{"formula": "Ca2AlSi3", "sg": "Fmmm", "xc": "r2SCAN", "solar absorption efficiency of a flat surface [%]": 46, "−ε′/ε″ (250 nm)": 0.55, "R at 250 nm [%]": 55, "visible light transmission (VLT) at 10 nm film thickness [%]": 60}
{"formula": "Y2Co2I", "sg": "P63/mmc", "xc": "r2SCAN+rVV10", "solar absorption efficiency of a flat surface [%]": 56, "−ε′/ε″ (633 nm)": 0.00, "R at 633 nm [%]": 42, "visible light transmission (VLT) at 10 nm film thickness [%]": 34, "absolute reflectance anisotropy between polarizations at 633 nm [points]": 10}